{"formula": "W₂RuPt", "sg": "P4/mmm, #123", "xc": "SOGGA", "average volume per atom [Å³ per atom]": 14.6}